A surface Hf atom (bonded to 6 O, and to F of the adsorbate; 1.9 Å below the adsorbate-free surface's top heavy atom) beside intact adsorbed CHF3 on hydroxylated m-HfO2(-111) with terminal and bridging OH coverages of 2.3 and 2.3 nm⁻² (0.76 nm⁻² coverage) was studied in PBEsol ΔSCF on r2SCAN+rVV10 geometries (remark: its lab check passed, but had no case like this; its calibration, in a metal, may not carry over; less sure for a transition metal in a compound), where its Hf 4f7/2 core-electron binding energy (CEBE) from the adsorbate-free substrate's vacuum level on a scale anchored to one measured line equals 21.21 eV.